Crystal & System & Functional & Remark & ΔE_f (charge 0) [eV] \\
\hline
substitutional N at the O site in amorphous InGaZnO4 quenched at 270 K/ps & O site, pre-defect bonds 1.87/1.98 Å to Zn and 2.08/2.22 Å to In, E_F = E_C, vs. ½N2 and ½O2 & HSE06 hybrid DFT & a learned potential made the glass; not checked against measurements, and a related check on crystals missed; a single hole may be bound too weakly; one site in one model & 4.98 \\